First-principles data

Compound  Symmetry  Case  Functional  Remark  Result
α-cristobalite SiO2(101) with 4.9 single silanols per nm²  -  C atom (in CHMnO2; bonded to H and 2 O) of the adsorbed product of the step O-Mn(EtCp)* + HCOOH → O-Mn(O2CH)* + EtCpH (earlier: Mn(EtCp)2 binds at O-H and loses EtCp as EtCpH), coverage 0.61 per nm²  PBEsol ΔSCF on r²SCAN+rVV10 geometries  its lab check passed, but had no case like this; the product may have lower forms; less sure, as electrons probably drifted into a level that the hole pulls down  C 1s core ionization energy (relative to the vacuum level of the surface with no adsorbate, calibrated using one experimental peak) 294.11 eV
zinc-blende SiGe  F-43m  P on Si's site next to a vacancy of Ge, an ordered alloy, net spin 1 μB at charge 0 and 0 μB at charge -1  HISS  the same atoms are lower as another defect; such values missed their lab check  vertical emission energy for radiative capture of an electron by the defect in charge state 0 0.21 eV; vertical optical ionization energy, electron to the conduction band, initial charge state -1 1.00 eV; vertical emission energy for radiative hole capture at charge state -1 0.35 eV; vertical optical ionization energy, hole to the valence band, initial charge state 0 1.14 eV
Pt_6 on hydroxylated m-HfO2(-111) (2.3 terminal and 2.3 bridging OH groups per nm²)  -  lowest form found, unreacted with the surface  r²SCAN+rVV10  this method missed its lab check; rests on an intact structure that is metastable against reacting with the surface  Eb = [n E_adatom/slab − E_cluster/slab − (n − 1) E_slab]/n 0.50 eV; energy required to detach a single atom from the cluster onto the bare surface as an isolated adatom 0.75 eV; E/atom above the bulk metal 1.73 eV; mean adsorption energy per atom relative to free atoms (positive = exothermic) 4.38 eV; energy required to break up into separate 4- and 2-atom clusters on the surface 1.98 eV; energy required to break up into separate 3- and 3-atom clusters on the surface 1.78 eV
In dangling bond with two As and one O back bonds near the interface between Al2O3 and In-terminated InAs(001)  -  0.7 Å into the InAs from interface 2, the lower cation-terminated (001) face of InAs against Al2O3, total charge 0, reaction: In• + H2O → In-OH + H  r²SCAN+rVV10  one path at one site in one model; the released atom ends up bonded, not free; the products have a lower arrangement; not checked against measurements  reverse activation energy 0.07 eV
wurtzite GaN  P63mc  Mg on Ga's site next to S on N's site, charge 0, atom: Ga with 3 N at 1.91 to 1.92 Å and 1 S at 2.23 Å, 2.2 Å from the defect  PBEsol ΔSCF on r²SCAN geometries  such values missed their lab check, which had only other elements  Ga 2p binding energy shift with respect to the pristine bulk 0.32 eV
amorphous In-Ga-Zn oxide (In:Ga:Zn = 2:1:2)  -  O atom (bonded to 1 In, 1 Ga and 1 Zn; to 2 In, 1 Ga and 1 Zn without the defect; 2.38 Å from the defect) at an O vacancy holding one H (charge +1; as H on metal; the missing O was bonded to 2 In and 1 Zn; nearest metals In at 2.1 Å, Zn at 2.5 Å, Zn at 2.6 Å, In at 2.7 Å and Zn at 3.2 Å)  r2SCAN meta-GGA  not checked against measurements; a learned potential made the glass; without the cell's charged background, about 0.2 eV higher per unit of positive charge; with the core hole its sign may differ  ΔEB(O 1s, initial state) with respect to the pristine-film O average -0.14 eV; defect-induced initial-state shift in the O 1s binding energy of the same atom -0.19 eV
Ir  Fm-3m  cleavage fracture on a (111) plane decorated with Ge_Ir substitutional defects, 3.91 Ge per nm² or 1 per 4 primitive cells of the plane, neutral cell, cut between atomic planes 2.22 Å apart  r²SCAN+rVV10 on r²SCAN geometries  the same calculation in r2SCAN missed its lab check  E_seg per Ge atom (bulk → relaxed cleavage surface, negative values weaken cohesion) -1.16 eV; relative change in relaxed cleavage energy compared with the pristine crystal -12.3 %
single Ga impurity on a subsurface Ni site 5.2 Å deep in ferromagnetic Ni(100)  -  -  BEEF-vdW on rescaled rev-vdW-DF2 geometries  the same calculation in rev-vdW-DF2 missed its lab check on pure metals  incorporation energy of Ga in place of Ni (Ga supplied by gaseous GaH3 minus 3/2 H2, removed atom added to the ferromagnetic Ni crystal) -2.35 eV
Si(100)-(2×1):Br with one Br per dimer Si atom  -  one impact of a neutral 25 eV Cl atom, incident along the normal, on a line that passes 0.93 Å from Br 2.1 Å above the top and 0.70 Å from Si at the top, slab at 0 K, depths below the host's highest atom, negative above it  r²SCAN molecular dynamics  one trajectory, not a mean  E_kin,proj(t = 0.8 fs) 25.30 eV; E_kin,proj(t = 6.1 fs) 25.35 eV; E_kin,proj(t = 11.5 fs) 25.36 eV; E_kin,proj(t = 16.9 fs) 24.25 eV; E_kin,proj(t = 22.7 fs) 16.25 eV; E_kin,proj(t = 25.8 fs) 10.86 eV
dication [Fe(C3H4N2)2(H2O)4]²⁺ in water  -  octahedral, quintet, ligand bound by 2 ring N, protonated at ring N ×2; ligand, in any protonation state: imidazole  ωB97M-V/SMD//B3LYP-D4 with no outer waters  -  lowest Wiberg bond order from Fe to the ligand's ring N 0.21; highest Wiberg bond order from Fe to the ligand's ring N 0.23; Fe–O(water) Wiberg bond order 0.14
2H-WSe2 (space group P63/mmc) with C replacing 2.08% of the Se atoms (6.7×10²⁰ cm⁻³)  -  bulk layered crystal, periodic array of neutral dopants, at the undoped r2SCAN+rVV10 lattice, no spin-orbit coupling  r²SCAN on r²SCAN+rVV10 geometries  not checked against measurements  energy of the conduction valley at 0.25 along K→H above the CBM, undoped host 0.255 eV; doped-minus-undoped energy of the conduction valley at 0.25 of the way from K to H relative to the conduction band edge -0.101 eV; depth of the valence valley at K below the valence band edge in the undoped host 0.224 eV
α-Al2O3  -  defect pair of a substitutional yttrium impurity at the aluminum site and the oxygen self-interstitial, charge +1, spin 1/2, about C1 symmetry, nucleus: O with 4 Al at 1.86 to 2.03 Å, 2.33 Å from the atom with the most spin  DD-PBE0 on HSE06 geometries  -  isotropic part of the ¹⁷O hyperfine tensor -23.2 MHz; axial component of the ¹⁷O hyperfine tensor, (A∥ − A_iso)/2 -16.2 MHz; ¹⁷O CQ 1.89 MHz; spin density integrated over the atom's Voronoi cell 0.090 electrons
dissociation of adsorbed SiClF into adsorbed SiF and Cl on Mo/Si-terminated tetragonal MoSi2(110)  -  -  harmonic transition-state theory on r²SCAN+rVV10//rev-vdW-DF2  the same calculation in rev-vdW-DF2 missed its lab check on barriers  log10 of the forward rate coefficient in s⁻¹ at 200 °C 10.8; log10 of the forward rate coefficient in s⁻¹ at 300 °C 11.2; log10 of the forward rate coefficient in s⁻¹ at 400 °C 11.5; lg(k_rev/s⁻¹) at 300 °C, site-normalised, unit coverages 9.4
amorphous In-Ga mixed oxide with a molar In-to-Ga ratio of 1:5  -  O atom (bonded to 3 Ga; 3.14 Å from the defect) at an O vacancy with two H 4.0 and 5.8 Å away (charge +2; as one H on metal and a hydroxyl; the missing O was bonded to 3 Ga; the metals nearest to the vacant site are Ga at 2.1 Å, Ga at 2.2 Å, Ga at 2.6 Å, Ga at 2.8 Å and Ga at 3.0 Å)  r2SCAN meta-GGA  not checked against measurements; a learned potential made the glass; includes a lasting rearrangement of the glass; without the cell's charged background, about 0.2 eV higher per unit of positive charge; with the core hole its sign may differ  ΔEB(O 1s, initial state) with respect to the pristine-film O average 0.22 eV; defect-induced initial-state shift in the O 1s binding energy of the same atom 0.12 eV
zero-bias junction of FE Hf0.5Zr0.5O2(001) (Pca2_1) with Ti-terminated TiN(111) on both sides  -  8 cation planes thick, ordered alloy, rock-salt TiN strained to fit the film, abrupt single-domain model, polarization counted from cubic fluorite, with 1/2 O removed for each outermost cation at its top interface, polarized away from the top interface  TASK on r²SCAN+rVV10 geometries  the same calculation in HSE06 missed its lab check; the film became distorted at an interface  electron barrier Φe at the interface with positive bound polarization charge 0.54 eV
Os  P63/mmc  Ti migration by the vacancy mechanism, on Os's site, paired with a vacancy of Os  r2SCAN meta-GGA  not checked against measurements  migration energy in the (001) plane 3.20 eV; Em (3D), upper bound 3.29 eV; E_saddle,max (solute hops) − E_min (solute–vacancy pair) 1.52 eV; vacancy–solute binding energy, positive for attraction 0.09 eV